Calculated properties

The N_O–N_O complex in monoclinic HfO₂ [P2₁/c] (charge +1, spin 1/2, on the O site with 3 Hf at a mean 2.08 Å and the O site with 3 Hf at a mean 2.08 Å, about C1 symmetry, nucleus: O with 3 Hf at 2.05 to 2.11 Å, 2.72 Å from the atom with the most spin) was studied in r2SCAN on HSE06 geometries (remark: in a test radical the isotropic part was over 25% off the all-electron value), where its isotropic hyperfine parameter a for ¹⁷O equals -7.88 MHz and its b(¹⁷O) in A∥ = a + 2b equals -3.74 MHz.

F at a vacancy trap site in cubic Ag [Fm3̄m] (equilibrated vacancies, P_F₂ = 1 bar, provided no compound phase forms) was studied in r2SCAN+rVV10 on rescaled r2SCAN geometries (remark: not checked against measurements; it has a very soft mode at the vacancy, so its vibrations are rough; beyond the dilute limit, so only a formal value), where its log10 of the equilibrium concentration of dissolved F in atoms per host atom at 100 °C equals 21.8, its log10 of the equilibrium concentration of dissolved F in atoms per host atom at 400 °C equals 11.4 and its log10 of the equilibrium concentration of dissolved F in atoms per host atom at 800 °C equals 6.7.

Within DFT (PBEsol), the perovskite modification of SrTiO₃ ((001) thin film with in-plane lattice fixed to that of SrVO₃, I4cm structure, pseudocubic frame with a ≤ b) (remark: the same calculation in r2SCAN+rVV10 missed its lab check; the cell is polar, so this may be a frozen ferroelectric's response; r2SCAN+rVV10 missed a lab check of how strain shifts anatase's soft mode; omits the quantum motion that keeps real SrTiO3 non-polar) is found to have a soft phonon frequency for polarization along a of 92 cm^-1, a polar soft-mode frequency ω_SM along b of 92 cm^-1, a c-axis soft-mode frequency of 143 cm^-1, a relative contribution of the soft mode to the lattice dielectric constant along a of 0.12, a soft-mode fraction of the ionic dielectric constant along b of 0.12 and a soft-mode fraction of the ionic dielectric constant along c of 0.34.

the reaction Ti(Cp)* → Ti* + (Cp)* on N/Ti-terminated TiN(100) was studied in r2SCAN+rVV10//rev-vdW-DF2 (remark: this method puts whole depositions too far uphill), where its reaction energy at infinite separation of the adsorbed species equals 2.02 eV.

Within r2SCAN meta-GGA, a Zn atom (bonded to 5 O; 3.88 Å from the defect) at an O vacancy holding two H (charge +2; as one H on metal and a hydroxyl; the missing O was bonded to 2 In and 1 Ga; nearest metals Ga at 1.8 Å, In at 2.1 Å, In at 3.0 Å, Ga at 3.7 Å and Ga at 3.7 Å) in amorphous form of InGaZnO₄ (remark: such values missed their lab check; a learned potential made the glass) is found to have a nuclear quadrupole coupling constant C_Q of ⁶⁷Zn of 14.9 MHz and an electric field gradient asymmetry parameter of 0.51.

the aqueous cleavage of the Ga-O bond of Ga(OH)2(H2O)-OIn(OH)2(H2O) (a cluster model of an oxide of In, Ga, Zn or Sn, such as IGZO or ITO) by HF with H3O⁺ (route starting with metal binding of the new group, in 1 M pre-associated etchant with 3 extra explicit solvent waters) was studied in LC-ωPBE-D3(BJ)/SMD//B3LYP-D4 (remark: this method missed its lab check; includes the metal's uptake of water; the metal may hold too few waters; forms with a further bridge, which can be much lower, were left out), where its Gibbs energy change ΔG for forming the prereaction complex from the separated reactants at 25 °C equals -94.7 kJ mol⁻¹, its activation free energy from the separated reactants to the first transition state (Ga–F bond formation) at 25 °C equals -41.7 kJ mol⁻¹, its Gibbs free energy of the first intermediate (bond intact, new non-water ligand on the metal) relative to the separated reactants at 25 °C equals -110.9 kJ mol⁻¹, its Gibbs energy ΔG of transition state 2 (transfer of hydrogen) relative to the infinitely separated reactants at 25 °C equals -58.7 kJ mol⁻¹, its ΔG(separated reactants → Int2) at 25 °C, with the bond still intact and a new ligand other than water on the metal equals -59.2 kJ mol⁻¹ and its Gibbs free energy of the product complex relative to the separated reactants at 25 °C equals -82.1 kJ mol⁻¹.

A Si atom (bonded to 3 O at 1.62 to 1.66 Å and 1 Si at 2.53 Å; 1.3 Å from the defect's centre; 2.2 Å into the amorphous SiO2 from the interface) at an O vacancy (charge 0; 2.5 Å into the amorphous SiO2 from the interface) in a stack of SiO2 on Si(001) (model 2) was studied in PBEsol ΔSCF on HSE06 geometries (remark: atoms' shifts narrowly missed their lab check; one small model of the interface; the frozen core made Si's shifts 12% too large in test molecules), where its change in the same atom's Si 2p binding energy on introducing the defect equals -0.52 eV, its initial-state term of ΔE_B(Si 2p) relative to the same atom in the defect-free model equals 0.00 eV and its final-state (screening) contribution to the Si 2p binding energy shift relative to the same atom in the defect-free structure equals -0.52 eV.

Within r2SCAN+rVV10 on r2SCAN geometries, a single Cd impurity in carbon-doped silicon oxide (SiCOH) with 25% CH₂ bridging (0 charge state, average over supercells) (remark: not checked against measurements; the glass is a bond-switching model; a saddle is unconfirmed) is found to have an energy barrier to migrate 10 Å from the most stable site of 0.98 eV.

Within r2SCAN meta-GGA, the point defect Be_Ir in fcc Ir (remark: the same calculation in PBEsol missed its lab check) is found to have a V_rel of -3.7 Å^3, a rate of change of formation energy with (111) in-plane biaxial tensile strain of 130 meV/% and a strain derivative of the defect formation energy under uniaxial tension along [100] of 38 meV/%.

Within rev-vdW-DF2, the reaction NH* + O* → OH* + N* on Cu(111) (remark: this method missed its lab check) is found to have a barrier height from the separately adsorbed reactants of 1.52 eV.

the aqueous oxidation of the Si-H bond of SiH(GeH3)F-H (a cluster model of SiGe) by peracetic acid (3 further explicit waters, etchant at 1 mol/L, multistep oxidation) was studied in ωB97M-V/C-PCM//B3LYP-D4 (remark: this method missed its lab check), where its Δ‡G at 25 °C (greatest increase from the reactants or any preceding local minimum) equals 97.1 kJ mol⁻¹ and its per-bond log10 TST rate (rate in s⁻¹) for 1 M etchant at T = 25 °C equals -4.2.

Within ωB97M-V//ωB97X-D3(BJ), gaseous TeHCl (name: chlorohydridotellurium) (remark: not checked against measurements) is found to have a vertical ionization potential of 8.96 eV, an adiabatic ionisation potential (AIP) of 8.91 eV, a vertical first electron affinity of 0.61 eV and an anion vertical electron detachment energy (VEDE) of 2.75 eV.

Within rev-vdW-DF2//r2SCAN+rVV10, the etch step *NH2 + *NH → *N + NH3(g) (NH3 forming from NH2 and a neighbouring NH; once the site has reacted with 3 HCl) on clean AlN(101̄0) (in-plane supercell area: 0.93 nm2) (remark: not checked against measurements; a better way to the gas may need less; the initial surface may have a lower form) is found to have an overall barrier height with desorption, max(E_j − E_i) for state j after state i of 4.11 eV.

One He atom in amorphous ZrSiO₄ network was studied in transition-state theory on r2SCAN on r2SCAN+rVV10 geometries (remark: the same calculation in r2SCAN+rVV10 missed its lab check on average over such films; a learned potential made the glass; uncertain by an order of magnitude or more; a real film may be far more permeable), where its log10 P (P in mol m⁻¹ s⁻¹ Pa⁻¹, dilute gas, 25 °C, median of 5 cells) equals -26.3, its log10 P (P in mol m⁻¹ s⁻¹ Pa⁻¹, dilute gas, 200 °C, median of 5 cells) equals -21.4, its log10 P (P in mol m⁻¹ s⁻¹ Pa⁻¹, dilute gas, 400 °C, median of 5 cells) equals -19.0 and its log10 P (P in mol m⁻¹ s⁻¹ Pa⁻¹, dilute gas, 900 °C, median of 5 cells) equals -16.6.

The reaction MoCl5 → MoCl4* + Cl* at a full inhibitor layer of butylphosphonic acid (bound by BuPO3H2 → PC4H10O3* + ½ H2; 5.9 per nm²) on clean Mo(110) (1.54 nm² periodic slab model) was studied in optB88-vdW//r2SCAN+rVV10 (remark: not checked against measurements; from a constrained structure, not a true saddle), where its energy of the transition state with respect to the separated reactants equals 6.61 eV.

Within r2SCAN+rVV10, Sc+Nb co-substituted ZrO₂ with the tetragonal P42/nmc structure (cation-site fractions: 3.12% Sc, 3.12% Nb) (fully relaxed Zr₃₀ScNbO₆₄ supercell, one special quasi-random structure) is found to have a Bader charge of Sc (average) of 2.14 e, a Bader charge of Zr (average) of 2.70 e, a Bader charge of Nb (average) of 2.85 e and a Bader charge of O (average) of -1.34 e.